1. MnCrB2 [I-4m2], SL with (m, n) = (1, 1): HSE06 density of states within about 0.4 eV of the Fermi level 0.271 states/eV per atom, spin polarisation near the Fermi level -3.23 %, largest spin moment on one atom 2.693 μB
2. Ti4CO2N [P4/mmm], SL with (m, n) = (1, 1): r2SCAN density of states within about 0.4 eV of the Fermi level 0.510 states/eV per atom
3. Ti6ZnSn [P4/mmm], SL with (m, n) = (2, 2): LDA density of states within about 0.4 eV of the Fermi level 1.347 states/eV per atom
4. Hf2InC [R-3m]: WC density of states within about 0.4 eV of the Fermi level 0.279 states/eV per atom
5. Y2AuMg [Fm-3m]: HSE06 density of states within about 0.4 eV of the Fermi level 0.547 states/eV per atom
6. V6PdPt [P-4m2], SL with (m, n) = (2, 2): r2SCAN density of states within about 0.4 eV of the Fermi level 1.177 states/eV per atom
7. IrPtAl2 [R-3m], 4 + 4 superlattice: r2SCAN density of states within about 0.4 eV of the Fermi level 0.336 states/eV per atom
8. La2CoPdGe4Si2 [P4mm], SL with (m, n) = (1, 1): PBEsol density of states within about 0.4 eV of the Fermi level 0.343 states/eV per atom
9. La2Pd2Ga4SiGe [Pmm2], SL with (m, n) = (1, 1): vdW-DF-C09 density of states within about 0.4 eV of the Fermi level 0.281 states/eV per atom
10. DyCo2BC [I4mm]: r2SCAN density of states within about 0.4 eV of the Fermi level 0.583 states/eV per atom, spin polarisation near the Fermi level -36.62 %, largest spin moment on one atom 4.683 μB
11. CoIrAl2 [P4/mmm], SL with (m, n) = (3, 3): r2SCAN density of states within about 0.4 eV of the Fermi level 0.233 states/eV per atom, spin polarisation near the Fermi level 34.50 %, largest spin moment on one atom 0.542 μB
12. LaCoIn2Bi [P4/mmm]: r2SCAN density of states within about 0.4 eV of the Fermi level 0.682 states/eV per atom, shear modulus (Hill average) 24.79 GPa, Young's modulus (Hill average) 66.16 GPa, elastic constant C11 134.4 GPa, elastic constant C12 39.97 GPa, elastic constant C13 37.04 GPa
13. ZrRu2SiGe [Pmmn], SL with (m, n) = (2, 2): PBEsol (remark: doubtful: the k-mesh, or the interpolation on it, may be too coarse) density of states within about 0.4 eV of the Fermi level 0.491 states/eV per atom
14. MoPt3 [Pm-3m]: r2SCAN density of states within about 0.4 eV of the Fermi level 0.763 states/eV per atom, spin polarisation near the Fermi level 51.33 %, largest spin moment on one atom 1.641 μB
15. ordered Hf0.5Zr0.5Ge [Pmc21], SL with (m, n) = (2, 2): HSE06 density of states within about 0.4 eV of the Fermi level 0.225 states/eV per atom
16. Mn2FeGe3 [Cmmm]: PBEsol density of states within about 0.4 eV of the Fermi level 0.555 states/eV per atom, spin polarisation near the Fermi level -19.01 %, largest spin moment on one atom 1.919 μB
17. In2Cu5Ir5 [P2/m], SL with (m, n) = (1, 1): MS-PBEl density of states within about 0.4 eV of the Fermi level 1.086 states/eV per atom
18. Ta2Nb2C3 [R-3m], SL with (m, n) = (2, 2): PBEsol density of states within about 0.4 eV of the Fermi level 0.322 states/eV per atom
19. LaAg2Al2 [I4/mmm]: PBEsol density of states within about 0.4 eV of the Fermi level 0.641 states/eV per atom
20. Sb [I41/amd]: OFR2 density of states within about 0.4 eV of the Fermi level 0.560 states/eV per atom
21. Fe6Sc2N [P4/mmm]: r2SCAN density of states within about 0.4 eV of the Fermi level 0.514 states/eV per atom, spin polarisation near the Fermi level -54.81 %, largest spin moment on one atom 2.429 μB
22. Ti2Zn3Rh3 [R-3m], SL with (m, n) = (1, 1): HSE06 density of states within about 0.4 eV of the Fermi level 0.549 states/eV per atom
23. NiAs-type TiSe [P63/mmc]: HSE06 density of states within about 0.4 eV of the Fermi level 0.392 states/eV per atom
24. CuCd5 [P4/mmm]: PBEsol density of states within about 0.4 eV of the Fermi level 0.349 states/eV per atom
25. CsCl-type MnRh: BLYP density of states within about 0.4 eV of the Fermi level 0.771 states/eV per atom, spin polarisation near the Fermi level 68.00 %, largest spin moment on one atom 3.374 μB [experiment: MnRh (tetragonal CuAu (L1_0) type, P4/mmm): ordered moment = 2.3 μB (for Mn, 77 K, neutron diffraction)]
26. W2Co5Ir5 [Pmmm], SL with (m, n) = (1, 1): OFR2 density of states within about 0.4 eV of the Fermi level 0.960 states/eV per atom, spin polarisation near the Fermi level -1.32 %, largest spin moment on one atom 0.694 μB
27. HfZrNi2Si2Ge2 [Pmm2], SL with (m, n) = (1, 1): PBEsol density of states within about 0.4 eV of the Fermi level 0.613 states/eV per atom
28. Hf3Au [P4/mmm]: LDA density of states within about 0.4 eV of the Fermi level 0.847 states/eV per atom
29. Zr2TaAu [P4/mmm]: r2SCAN density of states within about 0.4 eV of the Fermi level 0.967 states/eV per atom
30. Co3Ni3Pt2 [Pmmm], SL with (m, n) = (1, 1): r2SCAN density of states within about 0.4 eV of the Fermi level 0.824 states/eV per atom, spin polarisation near the Fermi level -66.89 %, largest spin moment on one atom 2.129 μB, orbital moment of the most magnetic element 0.074 μB
31. TaSeS [R3m], SL with (m, n) = (4, 4): r²SCAN+D3(BJ) density of states within about 0.4 eV of the Fermi level 0.619 states/eV per atom
32. NbNiPt [Pmmn], 2 + 2 superlattice: LDA (VWN) density of states within about 0.4 eV of the Fermi level 0.698 states/eV per atom